Crystal & Space group & System & Theory & Remark & γ$_{surf}$ [J/m^2] \\
\hline
Bi$_8$Ga$_{15}$P$_8$Ru & #1 & (0 1 1) face & DFT (r2SCAN) & - & 0.59 \\
Ge$_{11}$Ta$_{18}$W & #5 & (1 1 $\bar{2}$) face & DFT (r2SCAN) & - & 1.85 \\
CaSiSr & #62 & (1 0 1) face & DFT (r2SCAN) & - & 0.75 \\
TaW$_5$ & #65 & (3 3 1) face & DFT (r2SCAN) & - & 3.70 \\
S$_2$Sb$_5$Se$_5$ & #12 & (2 0 1) face & r2SCAN+D4 & perhaps lowered by a distortion & 0.24 \\
pyrite-type MgSe$_2$ & #205 & (1 0 0) face & r2SCAN+rVV10 & - & 0.52 \\
AuP$_3$Pr$_2$ & #62 & (1 0 1) face & DFT (r2SCAN) & perhaps lowered by a distortion & 0.91 \\
V32N3 & P2/m & (100) surface & DFT (r2SCAN) & - & 2.84 \\
NaCl-type LaN & - & (1 0 0) face & DFT (r2SCAN) & - & 0.60 \\
AsTa$_3$Te$_3$ & #176 & (12$\bar{3}$1) face & DFT (r2SCAN) & - & 0.73 \\
Co$_2$MgNi$_2$Y & #44 & (1 0 0) face & DFT (r2SCAN) & - & 1.74 \\
Y3Zr2N4 & C2/m & (101) surface & DFT (r2SCAN) & - & 1.43 \\